DFT results

## monoclinic ZrO2(001) hydroxylated to 7.5 bridged OH groups/nm², surface Zr atom (bonded to 6 O, and to O of the adsorbate; 1.1 Å below the adsorbate-free surface's top heavy atom) beside the adsorbed product of the step O-Hf(C5H5)(NMe2)2* + H2O → O-Hf(C5H5)(NMe2)(OH)* + HNMe2 (earlier: HfCp(NMe2)3 binds at O-H and loses NMe2 as HNMe2), coverage 0.93 per nm²
PBEsol ΔSCF on r²SCAN+rVV10 geometries results
remark: its lab check passed, but had no case like this; its calibration, in a metal, may not carry over; the product may have lower forms; less sure, as electrons probably drifted into a level that the hole pulls down; less sure for a transition metal in a compound
Zr 3d5/2 core ionization energy (relative to the vacuum level of the surface with no adsorbate, calibrated using one experimental peak): 186.05 eV